{"formula": "TaAu2Cu", "case": "(110) film, about 8 Å thick", "xc": "PBEsol", "electron work function [eV]": 4.71}
{"formula": "NiNb4P", "sg": "P4/mcc, #124", "case": "neutral interstitial O, 24-atom cell", "xc": "HISS", "average DOS within approximately ±0.4 eV of the Fermi level [states/eV per atom]": 0.526}
{"formula": "NaBTiO4(100) surface", "sg": "I-4, #82", "case": "12.3 Å film", "xc": "r2SCAN", "ionization energy [eV]": 5.27}
{"formula": "SiSn", "sg": "Cm, #8", "case": "Bi-on-Sn substitution (site 5 of 5), 1 in 15", "xc": "r2SCAN", "remark": "doubtful", "substitution energy E_sub [eV]": 1.08}
{"formula": "SnHf2Se6", "case": "neutral vacancy on the Se sublattice in a sheet, 36-atom cell, from the pure elements", "xc": "HSE06", "formation energy E_f [eV]": 1.36}
{"formula": "φ-AgIn2", "sg": "I4/mcm", "case": "Au substituting for In, 1 in 16", "xc": "HSE06", "average DOS within approximately ±0.4 eV of the Fermi level [states/eV per atom]": 0.337}
{"formula": "In3Se4", "sg": "P-43m, #215", "case": "Al-on-In substitution, 8.33% Al", "xc": "PBEsol", "average distance from the dopant site to its 4 nearest neighbors [angstrom]": 2.417, "ΔV_atom/V_atom [%]": -1.354}
{"formula": "Pd2Pt5Sc", "sg": "C2/m, #12", "xc": "HSE12s", "average DOS within approximately ±0.4 eV of the Fermi level [states/eV per atom]": 0.673}
{"formula": "BaSrCoWO6", "sg": "F-43m", "case": "neutral Sr-on-Ba antisite, 40-atom cell", "xc": "r2SCAN", "remark": "not the ground state", "mean outward relaxation of the nearest neighbours around the defect [angstrom]": -0.034, "largest displacement magnitude among host-lattice atoms [angstrom]": 0.170}
{"formula": "In2VZr3C2", "sg": "P3m1, #156", "case": "B-on-C substitution (next to 3 V and 3 Zr), 1 in 8", "xc": "HISS", "remark": "doubtful: the cells may be in different spin or electronic states, so their differences needn't come from the stated change", "average DOS within approximately ±0.4 eV of the Fermi level [states/eV per atom]": 0.228, "total spin magnetic moment of the cell [Bohr magnetons]": 3.848}
{"formula": "Cu3Ag2", "sg": "P4/nmm, #129", "case": "Zn-on-Ag substitution (13-fold site), 1 in 16", "xc": "r2SCAN+rVV10", "substitution energy E_sub [eV]": -0.26}
{"formula": "MnTi2Ba3O9", "sg": "P-3m1, #164", "case": "neutral vacancy on the O sublattice (next to 1 Mn and 1 Ti), 30-atom cell, from the pure elements", "xc": "r2SCAN+rVV10", "remark": "doubtful: it includes the strain energy of another functional's geometry", "formation energy E_f [eV]": 3.34}
{"formula": "double perovskite MoCoSr2O6", "sg": "I4/m, #87", "case": "Na-on-Sr substitution, 1 in 6", "xc": "PBEsol", "remark": "not the ground state", "largest on-site spin moment [Bohr magnetons]": 2.699}
{"formula": "Lu3TeSe2H3", "sg": "R32", "xc": "r2SCAN+rVV10", "electron effective mass m* [m_e]": 0.24}
{"formula": "Ta2SnO6", "sg": "C2/m", "case": "(110) surface, 7.1 Å film", "xc": "HISS+SOC", "remark": "doubtful: it includes the strain energy of another functional's geometry", "surface energy per unit area [J/m²]": 0.52}
{"formula": "Zn3CdS3Te", "sg": "Cm, #8", "case": "Bi-on-S substitution (site 3 of 3), 1 in 12", "xc": "HSE06", "substitution energy E_sub [eV]": 2.98}
{"formula": "CuPt4(110) surface", "sg": "I4/m, #87", "case": "12.9 Å film", "xc": "HSE06", "calculated energy band gap [eV]": 0.00}
{"formula": "Sn3Ge2Se10", "sg": "P-3m1, #164", "case": "Pb-on-Sn substitution (site 2 of 2), 1 in 9", "xc": "LDA", "average DOS within approximately ±0.4 eV of the Fermi level [states/eV per atom]": 0.410}
{"formula": "NaBaAgSnSe4", "sg": "I-4", "case": "(100) surface, 11.1 Å film", "xc": "mBEEF", "remark": "doubtful: it includes the strain energy of another functional's geometry", "surface energy per unit area [J/m²]": 0.23}
{"formula": "Al5Ni4Rh(110) surface", "sg": "P4/mmm, #123", "case": "8.2 Å film", "xc": "MACE-MPA-0 (machine-learned potential)", "surface energy per unit area [J/m²]": 1.57}
{"formula": "PdHf2Si2(100) surface", "sg": "Immm, #71", "case": "3.8 Å film", "xc": "LDA", "remark": "doubtful", "electron work function [eV]": 4.00}
{"formula": "HgSnS2", "sg": "P-1, #2", "xc": "TM", "remark": "doubtful: it includes the strain energy of another functional's geometry", "ΔEf [eV per atom]": -0.32}
{"formula": "orthorhombic perovskite bismuth indate(010) surface", "sg": "Pna2_1, #33", "case": "11.3 Å film", "xc": "HSEsol", "ionization energy [eV]": 6.38}
{"formula": "Zn4Pd4La3", "sg": "C2/m, #12", "case": "Ge-on-Zn substitution, 1 in 12", "xc": "BEEF-vdW", "remark": "doubtful: it includes the strain energy of another functional's geometry", "substitution energy E_sub [eV]": -0.29}